Simulation summary

PtSi thermal ALD (Pt(CH2CHCH2)2 → SiH3CH3 pulse sequence) on PtSi(011) (Si-terminated, b < a < c), doses: 10 Pa for 2 s then 100 Pa for 10 s, with 5 s purges; a mean-field microkinetic model on r2SCAN+rVV10//rev-vdW-DF2 (worse than guessing on published processes) (remark: this model missed its lab check; growth from the precursor alone may be false; the model has no sink for the precursor's carbon, so any that stays limits growth; saturation is unsure, as dense layers rebuild the surface; no growth of PtSi, with solid C favoured; that may be false, as this functional puts deposition too far uphill); net Pt growth per cycle at 200 °C: 0.00 atoms/nm²; net Si growth per cycle at 200 °C: 0.00 atoms/nm²